Computed values

When conduction electrons in rhombohedral CsDyS<sub>2</sub> (No. 166) is calculated with HSE06, the S (900 K, doping 1e+18 cm⁻³) is -653 uV/K, the S (900 K, doping 1e+19 cm⁻³) is -455 uV/K, the S (900 K, doping 1e+20 cm⁻³) is -261 uV/K and the S (900 K, doping 1e+21 cm⁻³) is -99 uV/K.